At the transition-state theory with Eckart tunneling on ωB97M-V//ωB97X-D3(BJ) level, the gas-phase reaction Hf(CH3O)3Cp + cyclo[OSiH2OSiH2OSiH2] → Hf(OSiH2OSiH2OSiH2OCH3)(CH3O)2Cp (second reactant: a molecular model of a siloxane ring of three Si; surface modeled: silica) (remark: not checked against measurements; overstated, as the saddle lies below the reactants) shows a log10 of the reaction efficiency k/k$_{coll}$ at 100 °C in the high-pressure limit of -2.3.
According to transition-state theory with Eckart tunneling on ωB97M-V//ωB97X-D3(BJ), the O-atom transfer Mo(CH$_{2}$CHCHCH$_{2}$)$_{2}$(g) + N$_{2}$O(g) → MoO(CH$_{2}$CHCHCH$_{2}$)$_{2}$(g) + N$_{2}$(g) (remark: this method missed its lab check on rates; needs a change of spin, so may be far slower; overstated, as the saddle lies below the reactants; a far lower saddle may exist) has a log10 of the per-collision reaction probability at 100 °C for the triplet pathway in the high-pressure limit of 0.0, a log10 of the per-collision reaction probability at 200 °C for the triplet pathway in the high-pressure limit of -0.2, a log10 of the per-collision reaction probability at 300 °C for the triplet pathway in the high-pressure limit of -0.6 and a log10 of the per-collision reaction probability at 400 °C for the triplet pathway in the high-pressure limit of -1.0.